Calculated properties

compound & system & method & remark & total adsorption energy of the two co-adsorbed reactants (negative for exothermic adsorption) [eV] & ΣE(isolated products) − ΣE(isolated reactants) [eV] & reaction energy before product desorption (relative to isolated reactants) [eV] \\
\hline
α-cristobalite SiO2(101) with 4.9 Si-H per nm² & etch step (*O)3SiH + HF(g) + NH3(g) → (*O)2SiHF + *OH + NH3(g) (HF breaking the Si-O back bond, with NH3 as the proton's relay), 1.63 nm² cell & HSE06-D3(BJ)//r²SCAN+rVV10 with a CCSD(T) cluster correction & not checked against measurements & -0.80 & 0.15 & -0.39 \\